Simulation summary

Formula, Symmetry, Case, Theory, "Width of the defect's emission band at half its height, at 300 K [eV]", Defect's Huang-Rhys factor
Cu2ZnGeTeS3, #8, Ir_{Cu} center, "the study of a defect (r2SCAN, along one configuration coordinate)", 0.23, 5.9